Simulation summary

ZrP₂ in Pnma, #62, (010) surface, 3.5 Å film / PBE (remark: doubtful) / density of states N(E) averaged over approximately E_F ± 0.2 eV 0.305 states/eV per atom